First-principles data

We ran LAK on r2SCAN geometries on an O atom (bonded to 1 In and 3 Zn; 3.05 Å from the defect) at interstitial H (charge +1; as a hydroxyl; nearest metals Zn at 2.5 Å, Zn at 2.5 Å, In at 2.7 Å, In at 2.9 Å and Zn at 3.1 Å) in non-crystalline In-Zn oxide of metal composition In:Zn = 1:2 (remark: such values missed their lab check; a learned potential made the glass; includes a lasting rearrangement of the glass) and found that its ¹⁷O C_Q is -2.42 MHz.